Q: What does r²SCAN on HSE06 geometries give for the Nb–vacancy complex (Nb_Zr–v_O) in monoclinic zirconium(IV) oxide (P21/c) (charge 0, spin 1/2, on the O site with 4 Zr at a mean 2.21 Å, about C1 symmetry, nucleus: Zr with 6 O at 2.07 to 2.22 Å, 3.39 Å from the atom with the most spin) (remark: hardly checked against measurements for such a metal; the isotropic part lacks core polarization; in a test radical the isotropic part was over 25% off the all-electron value)?
A: The anisotropic component (A∥ − A_iso)/2 of the ⁹¹Zr hyperfine tensor is 1.87 MHz.